Calculated properties

We ran r2SCAN+rVV10 on NaEu2InSe4 in Cmmm (remark: the magnetic order is undecided) and found that its total magnetic moment per atom is 1.7 Bohr magnetons per atom.